First-principles data

When AuLi5Cl6 in R3 (+1.2% uniaxial strain along [0001]) is calculated with DFT (PBE), the elastic strain energy is 0.169 meV atom⁻¹ and the σ_uniaxial (tensile > 0) is 0.293 GPa. We ran DFT (PBEsol) on ordered In0.5Sc0.5N in P3m1, no. 156 (remark: doubtful) and found that its direction-averaged hole mass mh (harmonic mean) is 0.581 m_e. When Sn2Ge6Se5Te3 in Pm, no. 6 is calculated with rVV10 (remark: doubtful), the average electron effective mass is 0.26 m_e. We ran PET-OMAD-S (machine-learned potential) on BeCd3S2Se2 in P3m1 (+1% biaxial strain in the (11-20) plane, other dimensions held) and found that its elastic strain energy is 2.027 meV atom⁻¹ and its average in-plane stress (tensile positive) is 1.359 GPa. When diamond-cubic germanium in Fd-3m, no. 227 is calculated with PBEsol+SOC, the DOS within ~0.2 eV of EF is 0.022 states/eV per atom. We ran PBE+D3(BJ) on WMo3Te8 in Pm (+2% biaxial strain in the (001) plane) and found that its DOS within ~0.4 eV of EF is 0.368 states/eV per atom, its elastic strain energy is 8.908 meV atom⁻¹ and its average in-plane stress (tensile positive) is 3.024 GPa. When Ti3Ni4 in R-3, no. 148 is calculated with DFT (PBEsol), the theoretical Eg is 0.0 eV. When ordered Si0.5Sn0.5 in Cm, no. 8 (+2% (001) biaxial strain) is calculated with revTPSS (remark: doubtful), the DOS within ~0.4 eV of EF is 0.426 states/eV per atom and the elastic strain energy is 2.922 meV atom⁻¹. When TaW2Mo in P2/m, no. 10 (under uniaxial strain of +1% in the [010] direction) is calculated with SevenNet-0 (machine-learned potential), the volume is 17 Å^3/atom. We ran DFT (PBEsol) on ScZn3 in P63/mmc, no. 194 and found that its DOS within ~0.2 eV of EF is 0.501 states/eV per atom. We ran LDA (VWN) on CdMnSe2 in Pm, no. 6 and found that its maximum site-projected spin moment is 4.128 μ_B. We ran DFT-LDA on GeZnSSe in Amm2, no. 38 and found that its lowest zone-center optical phonon frequency (negative if imaginary) is -90.76 cm-1. We ran revPBE on manganese selenide (MnSe) in P63/mmc, no. 194 (at p = 8 GPa) (remark: not the ground state) and found that its net magnetization is 2.0 Bohr magnetons per atom. When lithium nickel oxide (LiNiO2) in P4/mmm, no. 123 (+0.75% (110) biaxial strain) is calculated with DFT (PBE), the lattice parameter along the a axis is 2.898 Å, the lattice parameter c is 3.865 Å, the theoretical density is 4.994 g/cm³, the mean distance to the closest neighbouring atom is 1.933 Å, the minimum first-shell distance around Li is 1.933 Å and the longest center-to-vertex distance in the Li coordination polyhedron is 2.063 Å. In the lab, unstrained LiNiO2 (layered, R-3m) shows a density of 4.8 g/cm³ (theoretical (crystallographic) density). When HfN in F-43m is calculated with DFT (PBEsol), the DOS within ~0.2 eV of EF is 0.328 states/eV per atom and the Fermi-surface average of vF is 7.341 10⁵ m/s. We ran DFT (PBEsol) on TiNbGe2 in Cmmm and found that its volume is 16 Å^3/atom.